Calculated properties

Compound & Symmetry & Theory & Calculated band gap [eV] \\
\hline
Au2SnBi2 & P21/m & HSE06 hybrid DFT & 0.00 \\